DFT results

zincblende silicon carbide, Zn replacing Si (Zn$_\text{Si}$), 3C, q = 0, S = 1, ~C_3v
functional: PBEsol on HSE06 geometries
total net spin on carbon atoms: 1.69 electrons
total net spin on silicon atoms: 0.16 electrons
total net spin on zinc atoms: 0.15 electrons

cubic diamond (carbon), Ir on a lattice site (Ir$_\text{C}$), 0 charge state, S = 1/2, near-C3v symmetry
functional: PBEsol on HSE06 geometries
total net spin on carbon atoms: 0.73 electrons
total net spin on iridium atoms: 0.27 electrons